Relaxed structures from a DFT study of these cases:
- a 2-atom Sb cluster on TiN(111), with a full layer of NH in the places of the next N
- a single Sb adatom on TiN(111), with a full layer of NH in the places of the next N
- a 3-atom Sb cluster on TiN(111), with a full layer of NH in the places of the next N
- a 4-atom Sb cluster on TiN(111), with a full layer of NH in the places of the next N
- a 5-atom Sb cluster on TiN(111), with a full layer of NH in the places of the next N
- a 6-atom Sb cluster on TiN(111), with a full layer of NH in the places of the next N

They can include metastable forms and reference structures, such as a clean host or a free molecule. Learned potentials proposed many of the starting structures, and made any amorphous part.

A slab (H12N48O12SbTi48), relaxed in PBEsol with the first 48 atoms held:
121
Lattice="10.3475 0 0 -5.1737 8.9612 0 0 0 28.9" pbc="T T F"
O 1.725 0 2
O 6.898 0 2
O -0.862 1.494 2
O 4.311 1.494 2
O 1.725 2.987 2
O 6.898 2.987 2
O -0.862 4.481 2
O 4.311 4.481 2
O -3.449 5.974 2
O 1.725 5.974 2
O -0.862 7.468 2
O 4.311 7.468 2
Ti 3.449 0 2.95
Ti 8.623 0 2.95
Ti 0.862 1.494 2.95
Ti 6.036 1.494 2.95
Ti -1.725 2.987 2.95
Ti 3.449 2.987 2.95
Ti 0.862 4.481 2.95
Ti 6.036 4.481 2.95
Ti -1.725 5.974 2.95
Ti 3.449 5.974 2.95
Ti -4.312 7.468 2.95
Ti 0.862 7.468 2.95
N 0 0 4.17
N 5.174 0 4.17
N 2.587 1.494 4.17
N 7.761 1.494 4.17
N 0 2.987 4.17
N 5.174 2.987 4.17
N -2.587 4.481 4.17
N 2.587 4.481 4.17
N 0 5.974 4.17
N 5.174 5.974 4.17
N -2.587 7.468 4.17
N 2.587 7.468 4.17
Ti 1.725 0 5.389
Ti 6.898 0 5.389
Ti -0.862 1.494 5.389
Ti 4.311 1.494 5.389
Ti 1.725 2.987 5.389
Ti 6.898 2.987 5.389
Ti -0.862 4.481 5.389
Ti 4.311 4.481 5.389
Ti -3.449 5.974 5.389
Ti 1.725 5.974 5.389
Ti -0.862 7.468 5.389
Ti 4.311 7.468 5.389
N 8.618 -0.001 6.595
N 0.863 1.491 6.595
N 6.032 1.495 6.595
N -1.722 2.986 6.594
N 3.45 2.989 6.595
N 0.865 4.478 6.595
N 6.041 4.48 6.598
N -1.723 5.97 6.595
N 3.446 5.979 6.598
N 0.859 7.47 6.594
N 6.035 7.465 6.594
N -1.727 8.96 6.595
Ti 2.587 1.495 7.806
Ti 7.756 1.502 7.806
Ti 0.003 2.977 7.807
Ti 5.17 2.99 7.815
Ti -2.573 4.469 7.821
Ti 2.592 4.479 7.815
Ti 0.009 5.974 7.806
Ti 5.171 5.97 7.81
Ti -2.591 7.459 7.799
Ti 2.57 7.474 7.82
Ti -0.011 8.959 7.807
Ti 5.168 8.953 7.799
N 6.887 0.004 9.02
N 4.301 1.497 9.017
N 9.482 1.493 9.019
N 1.733 2.98 9.017
N 6.893 2.985 9.025
N -0.854 4.473 9.02
N 4.31 4.478 9.02
N -3.444 5.981 9.011
N 1.725 5.969 9.025
N -0.861 7.465 9.019
N 4.314 7.476 9.011
N -3.451 8.958 9.01
Ti 3.452 0 10.238
Ti 8.624 0.002 10.225
Ti 6.048 1.442 10.176
Ti 0.861 1.496 10.239
Ti 3.432 2.958 10.2
Ti 0.811 4.465 10.175
Ti 6.048 4.523 10.194
Ti -1.723 5.976 10.225
Ti 3.481 6.005 10.194
Ti -4.31 7.47 10.25
Ti 8.607 2.985 10.259
Ti 0.868 7.454 10.259
N 10.341 0.007 11.31
N 2.576 1.475 11.294
N 7.726 1.505 11.329
N -0.002 2.987 11.312
N 7.756 4.485 11.308
N 0.027 5.95 11.329
N 5.187 5.998 11.287
N -2.578 7.465 11.31
N 2.593 7.466 11.308
N 0.001 8.96 11.312
N 5.153 3.106 11.511
N 2.7 4.522 11.511
H 5.904 2.617 12.04
H 1.901 4.927 12.04
H 5.154 0.026 12.336
H 7.823 1.378 12.341
H 2.605 1.526 12.329
H 0.032 2.983 12.336
H 7.698 4.528 12.33
H 5.099 5.845 12.314
H -0.131 5.97 12.341
H 2.659 7.437 12.33
H -2.601 7.472 12.333
H -5.163 8.95 12.333
Sb 3.861 3.701 13.08

A slab (H12N48O12Sb3Ti48, net moment 0.7 μB), relaxed in r2SCAN+rVV10 with the first 48 atoms held:
123
Lattice="10.3475 0 0 -5.1737 8.9612 0 0 0 28.9" pbc="T T F"
O 1.725 0 2
O 6.898 0 2
O -0.862 1.494 2
O 4.311 1.494 2
O 1.725 2.987 2
O 6.898 2.987 2
O -0.862 4.481 2
O 4.311 4.481 2
O -3.449 5.974 2
O 1.725 5.974 2
O -0.862 7.468 2
O 4.311 7.468 2
Ti 3.449 0 2.95
Ti 8.623 0 2.95
Ti 0.862 1.494 2.95
Ti 6.036 1.494 2.95
Ti -1.725 2.987 2.95
Ti 3.449 2.987 2.95
Ti 0.862 4.481 2.95
Ti 6.036 4.481 2.95
Ti -1.725 5.974 2.95
Ti 3.449 5.974 2.95
Ti -4.312 7.468 2.95
Ti 0.862 7.468 2.95
N 0 0 4.17
N 5.174 0 4.17
N 2.587 1.494 4.17
N 7.761 1.494 4.17
N 0 2.987 4.17
N 5.174 2.987 4.17
N -2.587 4.481 4.17
N 2.587 4.481 4.17
N 0 5.974 4.17
N 5.174 5.974 4.17
N -2.587 7.468 4.17
N 2.587 7.468 4.17
Ti 1.725 0 5.389
Ti 6.898 0 5.389
Ti -0.862 1.494 5.389
Ti 4.311 1.494 5.389
Ti 1.725 2.987 5.389
Ti 6.898 2.987 5.389
Ti -0.862 4.481 5.389
Ti 4.311 4.481 5.389
Ti -3.449 5.974 5.389
Ti 1.725 5.974 5.389
Ti -0.862 7.468 5.389
Ti 4.311 7.468 5.389
N 8.622 0.002 6.605
N 0.866 1.494 6.608
N 6.035 1.496 6.605
N -1.72 2.989 6.605
N 3.45 2.987 6.608
N 0.866 4.48 6.608
N 6.035 4.481 6.607
N -1.726 5.973 6.606
N 3.447 5.977 6.609
N 0.861 7.468 6.604
N 6.034 7.467 6.607
N -1.728 8.959 6.605
Ti 5.167 0.002 7.816
Ti 10.345 0.001 7.817
Ti 2.592 1.494 7.834
Ti 7.762 1.502 7.816
Ti 0.004 2.986 7.824
Ti 5.173 2.991 7.828
Ti 2.595 4.477 7.832
Ti 7.761 4.477 7.828
Ti 0 5.974 7.816
Ti 5.171 5.971 7.83
Ti -2.592 7.463 7.823
Ti 2.581 7.476 7.826
N 1.723 0.002 9.046
N -0.861 1.493 9.045
N 4.307 1.494 9.044
N 6.894 2.989 9.045
N -0.862 4.481 9.044
N -3.449 5.977 9.046
N 1.723 5.975 9.045
N -0.864 7.463 9.042
N 4.309 7.472 9.047
N 1.721 8.959 9.035
N 1.741 2.984 9.059
N 4.313 4.478 9.062
Ti 6.04 1.435 10.208
Ti 8.622 0.005 10.28
Ti 0.867 1.499 10.291
Ti 3.453 2.977 10.293
Ti 8.612 2.984 10.273
Ti 0.855 4.475 10.272
Ti 6.038 4.516 10.267
Ti -1.733 5.966 10.283
Ti 3.449 5.978 10.287
Ti -4.31 7.481 10.28
Ti 0.854 7.457 10.289
Ti -1.716 8.957 10.28
N 7.743 1.499 11.343
N -0.005 2.987 11.346
N 2.587 4.482 11.339
N 7.757 4.476 11.343
N -0.001 5.967 11.349
N 5.172 5.993 11.343
N -2.588 7.468 11.346
N 2.583 7.469 11.347
N 0.001 8.953 11.325
N 10.342 0.006 11.351
N 2.59 1.488 11.35
N 5.195 3.043 11.543
H 6.05 2.592 11.918
H 2.46 4.528 12.347
H 10.334 0.009 12.366
H 5.203 0.053 12.353
H 2.625 1.458 12.367
H 7.789 1.464 12.364
H -0.054 2.987 12.36
H 7.741 4.436 12.362
H -0.022 5.984 12.364
H 5.202 6.011 12.359
H -2.564 7.48 12.362
H 2.566 7.5 12.363
Sb 4.607 3.453 13.629
Sb 5.061 0.956 14.822
Sb 7.053 2.823 14.858

A slab (H12N48O12Sb3Ti48, net moment 0.6 μB), relaxed in RPBE with the first 48 atoms held:
123
Lattice="10.3475 0 0 -5.1737 8.9612 0 0 0 28.9" pbc="T T F"
O 1.725 0 2
O 6.898 0 2
O -0.862 1.494 2
O 4.311 1.494 2
O 1.725 2.987 2
O 6.898 2.987 2
O -0.862 4.481 2
O 4.311 4.481 2
O -3.449 5.974 2
O 1.725 5.974 2
O -0.862 7.468 2
O 4.311 7.468 2
Ti 3.449 0 2.95
Ti 8.623 0 2.95
Ti 0.862 1.494 2.95
Ti 6.036 1.494 2.95
Ti -1.725 2.987 2.95
Ti 3.449 2.987 2.95
Ti 0.862 4.481 2.95
Ti 6.036 4.481 2.95
Ti -1.725 5.974 2.95
Ti 3.449 5.974 2.95
Ti -4.312 7.468 2.95
Ti 0.862 7.468 2.95
N 0 0 4.17
N 5.174 0 4.17
N 2.587 1.494 4.17
N 7.761 1.494 4.17
N 0 2.987 4.17
N 5.174 2.987 4.17
N -2.587 4.481 4.17
N 2.587 4.481 4.17
N 0 5.974 4.17
N 5.174 5.974 4.17
N -2.587 7.468 4.17
N 2.587 7.468 4.17
Ti 1.725 0 5.389
Ti 6.898 0 5.389
Ti -0.862 1.494 5.389
Ti 4.311 1.494 5.389
Ti 1.725 2.987 5.389
Ti 6.898 2.987 5.389
Ti -0.862 4.481 5.389
Ti 4.311 4.481 5.389
Ti -3.449 5.974 5.389
Ti 1.725 5.974 5.389
Ti -0.862 7.468 5.389
Ti 4.311 7.468 5.389
N 8.622 0.002 6.638
N 0.867 1.494 6.641
N 6.035 1.496 6.639
N -1.721 2.989 6.639
N 3.452 2.987 6.642
N 0.866 4.48 6.641
N 6.034 4.48 6.642
N -1.727 5.972 6.64
N 3.447 5.977 6.643
N 0.861 7.468 6.637
N 6.034 7.466 6.64
N -1.728 8.959 6.639
Ti 5.166 0.003 7.875
Ti 10.345 0.001 7.873
Ti 2.594 1.494 7.893
Ti 7.762 1.503 7.876
Ti 0.003 2.986 7.88
Ti 5.174 2.99 7.89
Ti 2.595 4.477 7.89
Ti 7.759 4.475 7.888
Ti 0.001 5.974 7.873
Ti 5.171 5.97 7.889
Ti -2.592 7.463 7.879
Ti 2.58 7.477 7.883
N 1.724 0.002 9.119
N 6.893 0 9.112
N -0.861 1.494 9.118
N 4.309 1.495 9.124
N 1.743 2.984 9.134
N 6.893 2.989 9.126
N -0.862 4.479 9.118
N 4.315 4.475 9.14
N 1.723 5.975 9.117
N 6.896 5.973 9.122
N -0.864 7.463 9.117
N 4.309 7.472 9.118
Ti 6.044 1.435 10.305
Ti 8.624 0.003 10.368
Ti 0.866 1.499 10.38
Ti 3.456 2.978 10.404
Ti 8.612 2.983 10.367
Ti 0.854 4.475 10.361
Ti 6.036 4.51 10.379
Ti -1.733 5.967 10.372
Ti 3.447 5.979 10.372
Ti -4.31 7.481 10.369
Ti 0.855 7.456 10.382
Ti -1.716 8.956 10.37
N 10.343 0.006 11.469
N 2.585 1.486 11.471
N 7.745 1.498 11.47
N -0.004 2.987 11.465
N -2.585 4.479 11.467
N 2.584 4.485 11.46
N -0.001 5.967 11.468
N 5.171 6 11.462
N -2.588 7.468 11.464
N 2.584 7.467 11.466
N 0.001 8.953 11.456
N 5.183 3.057 11.712
H 6.014 2.547 12.079
H 5.192 0.042 12.484
H 10.34 0.005 12.489
H 7.806 1.443 12.491
H 2.616 1.457 12.492
H -0.036 2.99 12.485
H 7.752 4.449 12.49
H 2.469 4.529 12.474
H -0.022 5.972 12.488
H 5.187 6.018 12.484
H -2.575 7.473 12.485
H 2.578 7.488 12.486
Sb 4.588 3.483 13.863
Sb 5.029 1.011 15.203
Sb 7.002 2.931 15.264

A slab (H12N48O12Sb3Ti48, net moment 0.3 μB), relaxed in PBEsol with the first 48 atoms held:
123
Lattice="10.3475 0 0 -5.1737 8.9612 0 0 0 28.9" pbc="T T F"
O 1.725 0 2
O 6.898 0 2
O -0.862 1.494 2
O 4.311 1.494 2
O 1.725 2.987 2
O 6.898 2.987 2
O -0.862 4.481 2
O 4.311 4.481 2
O -3.449 5.974 2
O 1.725 5.974 2
O -0.862 7.468 2
O 4.311 7.468 2
Ti 3.449 0 2.95
Ti 8.623 0 2.95
Ti 0.862 1.494 2.95
Ti 6.036 1.494 2.95
Ti -1.725 2.987 2.95
Ti 3.449 2.987 2.95
Ti 0.862 4.481 2.95
Ti 6.036 4.481 2.95
Ti -1.725 5.974 2.95
Ti 3.449 5.974 2.95
Ti -4.312 7.468 2.95
Ti 0.862 7.468 2.95
N 0 0 4.17
N 5.174 0 4.17
N 2.587 1.494 4.17
N 7.761 1.494 4.17
N 0 2.987 4.17
N 5.174 2.987 4.17
N -2.587 4.481 4.17
N 2.587 4.481 4.17
N 0 5.974 4.17
N 5.174 5.974 4.17
N -2.587 7.468 4.17
N 2.587 7.468 4.17
Ti 1.725 0 5.389
Ti 6.898 0 5.389
Ti -0.862 1.494 5.389
Ti 4.311 1.494 5.389
Ti 1.725 2.987 5.389
Ti 6.898 2.987 5.389
Ti -0.862 4.481 5.389
Ti 4.311 4.481 5.389
Ti -3.449 5.974 5.389
Ti 1.725 5.974 5.389
Ti -0.862 7.468 5.389
Ti 4.311 7.468 5.389
N 8.621 0.002 6.592
N 0.865 1.494 6.594
N 6.035 1.496 6.592
N -1.721 2.988 6.592
N 3.45 2.987 6.594
N 0.865 4.48 6.594
N 6.035 4.481 6.593
N -1.726 5.973 6.592
N 3.447 5.978 6.596
N 0.861 7.467 6.591
N 6.034 7.468 6.593
N -1.728 8.96 6.592
Ti 5.167 0.001 7.795
Ti 10.344 0.001 7.798
Ti 2.591 1.493 7.812
Ti 7.763 1.501 7.797
Ti 0.005 2.986 7.805
Ti 5.173 2.991 7.807
Ti -2.585 4.478 7.805
Ti 2.594 4.478 7.809
Ti 0 5.974 7.797
Ti 5.17 5.973 7.807
Ti -2.592 7.463 7.803
Ti 2.581 7.476 7.807
N 1.723 0.002 9.014
N -0.861 1.493 9.014
N 4.308 1.493 9.011
N 1.742 2.985 9.026
N 6.893 2.988 9.012
N -0.862 4.481 9.012
N 4.312 4.479 9.026
N -3.45 5.979 9.013
N 1.723 5.975 9.013
N -0.864 7.462 9.01
N 4.308 7.474 9.016
N 1.721 8.958 9.005
Ti 8.622 0.006 10.236
Ti 6.04 1.43 10.169
Ti 0.865 1.499 10.245
Ti 3.447 2.978 10.24
Ti 8.612 2.985 10.223
Ti 0.852 4.475 10.224
Ti 6.042 4.522 10.213
Ti -1.732 5.966 10.237
Ti 3.449 5.979 10.24
Ti -4.31 7.483 10.233
Ti 0.854 7.457 10.244
Ti -1.716 8.957 10.232
N 10.342 0.006 11.309
N 2.592 1.49 11.308
N 7.738 1.504 11.309
N -0.005 2.988 11.302
N 2.593 4.479 11.302
N 7.755 4.476 11.301
N 0 5.965 11.307
N 5.174 5.99 11.302
N -2.588 7.468 11.303
N 2.584 7.467 11.305
N 0 8.952 11.289
N 5.205 3.039 11.487
H 6.098 2.607 11.847
H 10.336 0.009 12.332
H 5.2 0.063 12.331
H 2.64 1.467 12.334
H 7.784 1.471 12.342
H -0.058 2.987 12.325
H 7.725 4.428 12.33
H 2.439 4.53 12.316
H -0.027 5.983 12.33
H 5.206 6.002 12.328
H -2.563 7.482 12.326
H 2.568 7.498 12.328
Sb 4.58 3.463 13.515
Sb 5.017 0.957 14.713
Sb 7.018 2.78 14.753
